CaYIrGe₂ in C2/m, #12 by r2SCAN => calculated band gap 0.00 eV
Ca₃Ir₂Sn₄ in C2/m, #12 by r2SCAN => energy of formation -0.59 eV/atom
Y₆PtS₅ in C2/m, #12 by r2SCAN => plasma frequency 1.94 eV, rms Fermi velocity 3.46 ×10⁵ m/s, resistivity times mean free path 47.4 ×10⁻¹⁶ Ω m², lowest plasma frequency 1.78 eV, highest plasma frequency 2.10 eV, resistivity times mean free path along best axis 40.9 ×10⁻¹⁶ Ω m²
Sc₆CrSb₂ in P6̄2m, #189 by r2SCAN => site moments (Cr) -3.09 μB